compound & space group & case & theory & remark & result \\
\hline
Be2Hf & P6/mmm & (11-20) surface, 9.4 Å film & DFT (LDA) & doubtful: it includes the strain energy of another functional's geometry & specific surface energy 2.79 J m-2 \\
Zr5Pb3As & P63/mcm & neutral Pb vacancy (V_Pb), 36-atom supercell & DFT (r2SCAN) & - & mean outward NN displacement Δr around the defect -0.028 angstrom; maximum atomic displacement in the host lattice 0.087 angstrom \\
NbW2S5Te & Cm & sheet, 1 layer & rVV10 & - & near-Fermi-level density of states (DOS, window half-width ≈ 0.2 eV) 0.402 states/eV per atom \\
InGa2AlP4(11-20) slab & P3m1 & 5.9 Å thick film & DFT (r2SCAN) & - & electron affinity χ 4.43 eV \\